DFT results

## Ba2HfS4 (001)/Zr3GeO8 (001) interface
r2SCAN+rVV10 with HSE06 band edges results
valence band discontinuity ΔE_v (positive if higher in Ba2HfS4): 2.21 eV
conduction band discontinuity ΔE_c (positive if higher in Ba2HfS4): -1.88 eV

## LiCl (100)/Li2S (111) interface
r2SCAN+rVV10 with HSE06 band edges results
valence band discontinuity ΔE_v (positive if higher in LiCl): -2.21 eV
conduction band discontinuity ΔE_c (positive if higher in LiCl): 1.36 eV

## MoxW1−xS2 (x = 0.25)/HgI2 bilayer
r2SCAN+rVV10 with HSE06 band edges results
conduction band discontinuity ΔE_c (positive if higher in Mo0.25W0.75S2): -0.0309 eV

## PtSn2 (110)/Ti5Si3 (10-10) junction
r2SCAN+rVV10 results
work of separation per unit area: 2.85 J/m²
minimum interfacial distance: 2.34 Å
contact potential difference: 0.726 eV